Simulation summary

Ti2MoWC2 (P3m1) (2:2 superlattice) was studied in BLYP, where its D(E) averaged from about 0.4 eV below to about 0.4 eV above EF equals 0.530 states/eV per atom.

Within r²SCAN, Ti2AlN MAX phase is found to have a D(E) averaged from about 0.4 eV below to about 0.4 eV above EF of 0.425 states/eV per atom.

PdPtGe2 (P2_1/c) (2:2 superlattice) was studied in LDA, where its D(E) averaged from about 0.4 eV below to about 0.4 eV above EF equals 0.299 states/eV per atom.

Within LDA (VWN), MoN (P63/mmc) is found to have a D(E) averaged from about 0.4 eV below to about 0.4 eV above EF of 0.402 states/eV per atom.

NbMoS4 (Cm) was studied in GFN1-xTB (tight binding) (remark: doubtful: it relaxed to a cell whose proportions differ from the given one's by over 8%), where its D(E) averaged from about 0.4 eV below to about 0.4 eV above EF equals 0.633 states/eV per atom.

RuPtIr2Co2 (Pm) (2:2 superlattice) was studied in LDA, where its D(E) averaged from about 0.4 eV below to about 0.4 eV above EF equals 1.230 states/eV per atom, its spin polarisation near the Fermi level equals -10.87 % and its highest spin moment of any atom equals 1.311 μ_B.

Fe4MnPtPd2 (Pmmm) (1 + 1 superlattice) was studied in rSCAN, where its D(E) averaged from about 0.4 eV below to about 0.4 eV above EF equals 0.652 states/eV per atom, its spin polarisation near the Fermi level equals -57.85 % and its highest spin moment of any atom equals 3.541 μ_B.

Within r²SCAN, PdNiGeSi (Pmm2) is found to have a D(E) averaged from about 0.4 eV below to about 0.4 eV above EF of 0.294 states/eV per atom.

GaAlNAs (P3m1) was studied in MS2, where its D(E) averaged from about 0.4 eV below to about 0.4 eV above EF equals 0.129 states/eV per atom.

TaWGeSi3 (Cm) was studied in LDA, where its D(E) averaged from about 0.4 eV below to about 0.4 eV above EF equals 0.247 states/eV per atom.

Within r²SCAN, NbC (P-6m2) is found to have a D(E) averaged from about 0.4 eV below to about 0.4 eV above EF of 0.715 states/eV per atom.

Co2PdPtNi2 (P3m1) (1:1 superlattice) was studied in r²SCAN, where its D(E) averaged from about 0.4 eV below to about 0.4 eV above EF equals 0.988 states/eV per atom, its spin polarisation near the Fermi level equals -69.62 % and its highest spin moment of any atom equals 2.093 μ_B.

Within PBE, Ru2IrCo (I4/mmm) is found to have a D(E) averaged from about 0.4 eV below to about 0.4 eV above EF of 1.291 states/eV per atom.

TaNbSi2C4 (P3m1) (2:2 superlattice) was studied in PBEsol, where its D(E) averaged from about 0.4 eV below to about 0.4 eV above EF equals 0.368 states/eV per atom.

Ti4CoNiCu2 (P4mm) (1:1 superlattice) was studied in BLYP, where its D(E) averaged from about 0.4 eV below to about 0.4 eV above EF equals 0.947 states/eV per atom, its spin polarisation near the Fermi level equals -16.38 % and its highest spin moment of any atom equals 0.980 μ_B.

Within LDA, LiAuB2C2 (P-3m1) is found to have a D(E) averaged from about 0.4 eV below to about 0.4 eV above EF of 0.263 states/eV per atom.

Within PBE, PdPtBiSn (P3m1) (3 + 3 superlattice) (remark: doubtful: the k-mesh, or the interpolation on it, may be too coarse) is found to have a D(E) averaged from about 0.4 eV below to about 0.4 eV above EF of 0.483 states/eV per atom.

Nb3CN2 (P-6m2) was studied in PBE, where its D(E) averaged from about 0.4 eV below to about 0.4 eV above EF equals 0.381 states/eV per atom.

Within r2SCAN+rVV10, TiMoS4 (P-6m2) (remark: doubtful) is found to have a D(E) averaged from about 0.4 eV below to about 0.4 eV above EF of 0.172 states/eV per atom.

Within AM05, TaNbCS (Imm2) is found to have a D(E) averaged from about 0.4 eV below to about 0.4 eV above EF of 0.208 states/eV per atom.

Within r²SCAN, CoPt2Ni2 (R3m) is found to have a D(E) averaged from about 0.4 eV below to about 0.4 eV above EF of 0.926 states/eV per atom, a spin polarisation near the Fermi level of -65.27 % and a highest spin moment of any atom of 1.989 μ_B.

AgAu (P4/mmm) (3 + 3 superlattice) was studied in PBEsol (remark: doubtful: the k-mesh, or the interpolation on it, may be too coarse), where its D(E) averaged from about 0.4 eV below to about 0.4 eV above EF equals 0.287 states/eV per atom.

Within PBE, MnFeCo2Pt2Ni2 (Pmmm) (1:1 superlattice) is found to have a D(E) averaged from about 0.4 eV below to about 0.4 eV above EF of 0.967 states/eV per atom, a spin polarisation near the Fermi level of -25.52 % and a highest spin moment of any atom of 3.357 μ_B.

Mn6Zn2CN (P4/mmm) was studied in SCAN, where its D(E) averaged from about 0.4 eV below to about 0.4 eV above EF equals 0.493 states/eV per atom, its spin polarisation near the Fermi level equals -19.89 % and its highest spin moment of any atom equals 3.217 μ_B.